Computed values

According to r2SCAN+rVV10, ZB AlN containing 4.17% calcium and 4.17% tin (cation basis) (stress-free, one quasi-random Al44Ca2Sn2N48 cell) has an ECN(Al) of 4.0, a mean bond length of aluminum atoms of 1.897 angstrom, an ECN(Sn) of 4.0, a mean bond length of tin atoms of 2.049 angstrom, an ECN(Ca) of 4.0 and a mean bond length of calcium atoms of 2.210 angstrom. According to r2SCAN+rVV10, Al0.75Sc0.25N in the flat-layer P6_3/mmc-type hexagonal structure (planarity imposed), cation sites 6.25% occupied by Zr and 2.08% vacant for charge neutrality (clamped to the wurtzite phase's (0001) plane at +1% biaxial strain, one quasi-random Al32Sc12Zr3N48 cell) has an ECN(Al) of 3.8, a mean bond length of aluminum atoms of 1.890 angstrom, an ECN(Sc) of 4.5, a mean bond length of scandium atoms of 2.067 angstrom, an ECN(Zr) of 4.6 and a mean bond length of zirconium atoms of 2.065 angstrom. According to r2SCAN+rVV10, the non-polar Pbcn phase of HfO2 with 9.38% of the cations replaced by Al and 9.38% by P (stress-free, one quasi-random Hf26Al3P3O64 cell) has an ECN(Al) of 4.7, a mean bond length of aluminum atoms of 1.876 angstrom, an ECN(Hf) of 5.9, a mean bond length of hafnium atoms of 2.086 angstrom, an ECN(P) of 5.5 and a mean bond length of phosphorus atoms of 1.704 angstrom. At the r2SCAN+rVV10 level, layered hexagonal AlN alloyed with Ca and Ti (8.33% and 8.33% of the cation sublattice, respectively), flat layers imposed (clamped to the wurtzite phase's (0001) plane at 0% biaxial strain, one quasi-random Al40Ca4Ti4N48 cell) shows an ECN(Al) of 3.5, a mean bond length of aluminum atoms of 1.836 angstrom, an ECN(Ca) of 4.5, a mean bond length of calcium atoms of 2.144 angstrom, an ECN(Ti) of 4.2 and a mean bond length of titanium atoms of 1.920 angstrom.